First-principles data

According to r2SCAN, SrNi4P3 (P4/mmm) has a volume of 15 Å^3/atom.
At the r2SCAN level, PbEuZr2O6 (Imm2) shows a volume of 14 Å^3/atom.
According to r2SCAN, Y2BiF11 (Ibam) has a volume of 15 Å^3/atom.
According to r2SCAN, Hf4TiZn3 (P4/mmm) has a volume of 18 Å^3/atom.
At the r2SCAN level, YNi4Pt (F-43m) shows a volume of 14 Å^3/atom.
According to r2SCAN, La2AuSn (Amm2) has a volume of 30 Å^3/atom.
At the r2SCAN+U level, K3CeCr2O8 (Cm) shows a volume of 16 Å^3/atom.
At the r2SCAN level, K2BP2O8 (I-42d) shows a volume of 15 Å^3/atom.